## SrCl₄ (P1̄, #2)
HSE06 results
calculated band gap: 4.48 eV